Relaxed structures from a DFT study of SF6 adsorbed on a free monolayer of h-BN

They can include metastable forms and reference structures, such as a clean host or a free molecule. Learned potentials proposed many of the starting structures, and made any amorphous part.

A slab (B25F6N25S), relaxed in r2SCAN+rVV10 with the first atom held:
57
Lattice="12.5026 0 0 -6.2513 10.8276 0 0 0 21" pbc="T T F"
B 0 1.444 5.028
N 1.25 0.722 5.041
N 3.751 0.722 5.047
N 6.251 0.722 5.045
N 8.752 0.722 5.037
N 11.252 0.722 5.032
B 2.5 1.444 5.043
B 5.001 1.444 5.046
B 7.502 1.444 5.039
B 10.002 1.444 5.025
N 0 2.887 5.013
N 2.5 2.887 5.04
N 5.001 2.887 5.046
N 7.502 2.887 5.036
N 10.002 2.887 5.009
B -1.25 3.609 5.007
B 1.25 3.609 5.028
B 3.751 3.609 5.044
B 6.251 3.609 5.042
B 8.752 3.609 5.024
N -1.25 5.053 5.011
N 1.25 5.053 5.032
N 3.751 5.053 5.045
N 6.251 5.053 5.043
N 8.752 5.053 5.029
B -2.5 5.774 5.025
B 0 5.774 5.027
B 2.5 5.775 5.041
B 5.001 5.775 5.046
B 7.502 5.775 5.039
N -2.5 7.218 5.038
N 0 7.218 5.038
N 2.501 7.218 5.045
N 5.001 7.218 5.047
N 7.502 7.218 5.044
B -3.751 7.94 5.044
B -1.25 7.94 5.041
B 1.25 7.94 5.043
B 3.751 7.94 5.046
B 6.251 7.94 5.046
N -3.751 9.384 5.047
N -1.25 9.384 5.046
N 1.25 9.384 5.045
N 3.751 9.384 5.044
N 6.251 9.384 5.046
B -5.001 10.106 5.045
B -2.5 10.106 5.047
B 0 10.106 5.046
B 2.501 10.106 5.043
B 5.001 10.106 5.042
F -1.273 2.306 8.027
F -2.39 4.233 8.023
F -0.163 4.237 8.038
S -1.281 3.591 8.939
F 10.104 2.944 9.838
F -1.29 4.874 9.849
F -0.173 2.948 9.853

A slab (B25F6N25S), relaxed in r2SCAN+rVV10 with the first atom held:
57
Lattice="12.5026 0 0 -6.2513 10.8276 0 0 0 21" pbc="T T F"
B 0 1.444 5.028
N 1.25 0.722 5.04
N 3.751 0.722 5.045
N 6.252 0.722 5.039
N 8.752 0.722 5.019
N 11.252 0.722 5.026
B 2.501 1.444 5.042
B 5.001 1.444 5.043
B 7.502 1.444 5.027
B 10.002 1.444 5.012
N 0 2.887 5.019
N 2.501 2.887 5.041
N 5.001 2.887 5.042
N 7.502 2.887 5.025
N 10.002 2.887 4.998
B -1.25 3.609 5.011
B 1.25 3.609 5.033
B 3.751 3.609 5.043
B 6.252 3.609 5.035
B 8.752 3.609 5.011
N -1.25 5.053 5.025
N 1.25 5.053 5.038
N 3.751 5.053 5.044
N 6.252 5.053 5.037
N 8.752 5.053 5.017
B -2.501 5.775 5.026
B 0 5.775 5.035
B 2.501 5.775 5.043
B 5.001 5.775 5.043
B 7.502 5.775 5.032
N -2.501 7.218 5.038
N 0 7.218 5.042
N 2.501 7.218 5.044
N 5.001 7.218 5.044
N 7.502 7.218 5.04
B -3.751 7.94 5.041
B -1.25 7.94 5.042
B 1.25 7.94 5.043
B 3.751 7.94 5.043
B 6.251 7.94 5.043
N -3.751 9.384 5.045
N -1.25 9.384 5.045
N 1.25 9.384 5.041
N 3.751 9.384 5.038
N 6.251 9.384 5.043
B -5.001 10.106 5.043
B -2.5 10.106 5.045
B 0 10.106 5.042
B 2.501 10.106 5.033
B 5.001 10.106 5.037
F 9.165 1.928 7.989
F -1.238 2.671 7.989
F 9.571 4.118 7.982
S 9.999 2.909 8.896
F 10.426 1.7 9.809
F 8.734 3.146 9.801
F -1.67 3.889 9.801

A slab (B25F6N25S), relaxed in r2SCAN+rVV10 with the first atom held:
57
Lattice="12.5026 0 0 -6.2513 10.8276 0 0 0 21" pbc="T T F"
B 0 1.444 5.028
N 1.25 0.722 5.027
N 3.751 0.722 5.045
N 8.752 0.722 5.046
N 11.252 0.723 5.021
B 2.501 1.444 5.041
B 10.002 1.444 5.038
N 0 2.888 5.042
N 2.501 2.888 5.049
N 10.002 2.888 5.047
B -1.25 3.61 5.047
B 1.25 3.61 5.048
N 6.251 5.054 5.05
B 5.001 5.776 5.045
B 7.502 5.776 5.047
N -2.5 7.219 5.05
N 5.001 7.219 5.031
N 7.502 7.219 5.036
B -3.751 7.941 5.037
B 3.751 7.941 5.038
B 6.251 7.941 5.021
N -3.75 9.385 5.025
N 3.751 9.385 5.034
N 6.252 9.384 5.004
B -5.001 10.106 5.016
B -2.5 10.106 5.041
B 2.501 10.106 5.045
B 5.002 10.106 5.017
N 6.252 0.722 5.055
B 5.001 1.444 5.053
B 7.502 1.444 5.053
N 5.001 2.888 5.055
N 7.502 2.888 5.054
B 3.751 3.61 5.053
B 6.252 3.61 5.054
B 8.752 3.61 5.052
N -1.25 5.053 5.054
N 1.25 5.053 5.054
N 3.751 5.053 5.052
N 8.752 5.054 5.053
B -2.5 5.775 5.053
B 0 5.775 5.055
B 2.501 5.775 5.053
N 0 7.219 5.056
N 2.501 7.219 5.051
B -1.25 7.941 5.052
B 1.251 7.941 5.054
N -1.25 9.384 5.051
N 1.251 9.384 5.053
B 0 10.106 5.054
F 5.433 8.435 8.003
F -4.972 9.183 7.993
F 5.834 10.626 7.985
S 6.268 9.422 8.903
F 6.701 8.219 9.819
F 5.006 9.66 9.811
F -5.4 10.408 9.801

A slab (B25F6N25S), relaxed in r2SCAN+rVV10 with the first atom held:
57
Lattice="12.5026 0 0 -6.2513 10.8276 0 0 0 21" pbc="T T F"
B 0 1.444 5.028
N 1.25 0.722 5.043
N 11.253 0.722 5.036
B 2.501 1.444 5.046
B 10.003 1.444 5.047
N 0 2.887 5.015
N 2.501 2.887 5.037
N 10.003 2.887 5.046
B -1.25 3.609 5.031
B 1.25 3.609 5.031
N -1.25 5.053 5.04
N 1.25 5.053 5.047
B 0 5.774 5.05
N 3.751 0.722 5.06
N 6.252 0.722 5.068
N 8.752 0.722 5.061
B 5.001 1.444 5.064
B 7.502 1.444 5.066
N 5.001 2.887 5.063
N 7.502 2.887 5.066
B 3.751 3.609 5.054
B 6.252 3.609 5.066
B 8.752 3.609 5.059
N 3.751 5.053 5.061
N 6.252 5.053 5.068
N 8.752 5.053 5.061
B -2.5 5.775 5.056
B 2.501 5.775 5.059
B 5.001 5.775 5.066
B 7.502 5.775 5.066
N -2.5 7.218 5.064
N 0 7.218 5.063
N 2.501 7.218 5.066
N 5.001 7.218 5.067
N 7.502 7.218 5.067
B -3.751 7.94 5.066
B -1.25 7.94 5.066
B 1.25 7.94 5.066
B 3.751 7.94 5.066
B 6.252 7.94 5.065
N -3.751 9.384 5.064
N -1.25 9.384 5.069
N 1.25 9.384 5.069
N 3.751 9.384 5.062
N 6.252 9.384 5.058
B -5.001 10.106 5.056
B -2.5 10.106 5.065
B 0 10.106 5.069
B 2.501 10.106 5.064
B 5.001 10.106 5.052
F -0.753 1.838 8.007
F 1.283 2.742 8.005
F -0.518 4.053 8.01
S 0.006 2.876 8.917
F 0.529 1.7 9.821
F -1.271 3.01 9.826
F 0.763 3.914 9.825
